According to r²SCAN with HSE06's shift, B0.49Si0.39Al0.12O0.994N0.468 glass (remark: a learned potential made the glass) has a calculated optical gap E_opt from Tauc extrapolation of 4.83 eV and an index of refraction (n) for 633 nm light of 1.628. At the r²SCAN with HSE06's shift level, 90ZrO2-10HfO2 glass (mol%) (remark: a learned potential made the glass) shows a calculated optical gap E_opt from Tauc extrapolation of 5.12 eV and an index of refraction (n) for 633 nm light of 2.216. According to r²SCAN with HSE06's shift, Sb39P11Te50 glass (remark: a learned potential made the glass; this method failed a lab check: Tauc gap, between like materials) has a calculated optical gap E_opt from Tauc extrapolation of 0.642 eV. At the r²SCAN with HSE06's shift level, amorphous Al37Nb34Hf29 oxide (remark: a learned potential made the glass) shows a calculated optical gap E_opt from Tauc extrapolation of 4.50 eV and an index of refraction (n) for 633 nm light of 1.971.